DFT results

- fcc-Ir(111) + 1 N adatom/cell, simulation cell covering 102 Å² of surface: r2SCAN mean Ir–N bond distance across the interface between added atoms and substrate 1.94 angstrom